Compound	Case	Method	Remark	Result
bare tetragonal SrTiO3(001), TiO2-ended	ordered monolayer of the thiol C10H5F17S (R-SH → RS* + H*, R = 1H,1H,2H,2H-perfluorodecyl, H* on a surface anion), 1.65 × 10¹⁴ molecules/cm², 1 per cell	optB88-vdW on rev-vdW-DF2 geometries	not checked against measurements	per-molecule reaction energy ΔE_r (from the uncoated surface and gaseous reactant, ΔE_r < 0 favorable) -2.65 eV
unmodified copper (100)	ordered monolayer of the carboxylic acid C8H8O2 (R-COOH → RCOO* + ½ H2, R = benzyl), 4.51 × 10¹⁴ molecules/cm², 2 per cell	optB88-vdW on rev-vdW-DF2 geometries	not checked against measurements	per-molecule reaction energy ΔE_r (from the uncoated surface and gaseous reactant, ΔE_r < 0 favorable) -1.61 eV
bare (100) surface of MgO	ordered monolayer of the thiol C10H5F17S (R-SH → RS* + H*, R = 1H,1H,2H,2H-perfluorodecyl, H* on a surface anion), 3.25 × 10¹⁴ molecules/cm², 2 per cell	rev-vdW-DF2	not checked against measurements; protons moved, so the layer isn't quite the equation's product	per-molecule reaction energy ΔE_r (from the uncoated surface and gaseous reactant, ΔE_r < 0 favorable) -1.13 eV; energy change per unit area on reaction of the gas with the uncoated surface (negative if energy is released) -3.7 eV/nm²
H/Ge(100)-(2×1) (1 H on each dimer atom)	ordered monolayer of the alkene C8H3F5 (Ge-H* + R-CH=CH2 → Ge-CH2CH2R*, R = pentafluorophenyl), 3.13 × 10¹⁴ molecules/cm², 2 per cell	r²SCAN+rVV10 on rev-vdW-DF2 geometries	not checked against measurements	per-molecule reaction energy ΔE_r (from the uncoated surface and gaseous reactant, ΔE_r < 0 favorable) -1.74 eV
unmodified platinum (111)	ordered monolayer of the thiol C7H8S (R-SH → RS* + ½ H2, R = benzyl), 5 × 10¹⁴ molecules/cm², 2 per cell	optB88-vdW on rev-vdW-DF2 geometries	not checked against measurements	per-molecule reaction energy ΔE_r (from the uncoated surface and gaseous reactant, ΔE_r < 0 favorable) -1.92 eV
clean (1-102) facet of α-phase Al2O3	ordered monolayer of the sulfonic acid C4H10O3S (R-SO3H → RSO3* + H*, R = butyl, H* on a surface anion), 4.11 × 10¹⁴ molecules/cm², 1 per cell	r²SCAN+rVV10 on rev-vdW-DF2 geometries	not checked against measurements	per-molecule reaction energy ΔE_r (from the uncoated surface and gaseous reactant, ΔE_r < 0 favorable) -3.98 eV
bare (110) surface of RuO2	ordered monolayer of the alcohol C12H26O (R-OH → RO* + H*, R = dodecyl, H* on a surface anion), 2.55 × 10¹⁴ molecules/cm², 1 per cell	optB88-vdW on rev-vdW-DF2 geometries	not checked against measurements; r2SCAN+rVV10's magnetism here may be an artefact; without spin, though the layer may be magnetic	per-molecule reaction energy ΔE_r (from the uncoated surface and gaseous reactant, ΔE_r < 0 favorable) -3.23 eV
bare (110) surface of RuAl	ordered monolayer of the phosphonic acid C6H7O3P (R-PO(OH)2 → RPO3* + H2, R = phenyl), 3.19 × 10¹⁴ molecules/cm², 2 per cell	optB88-vdW on rev-vdW-DF2 geometries	not checked against measurements; r2SCAN+rVV10's magnetism here may be an artefact; the molecules pull a cation off the surface, and may etch it	per-molecule reaction energy ΔE_r (from the uncoated surface and gaseous reactant, ΔE_r < 0 favorable) -3.23 eV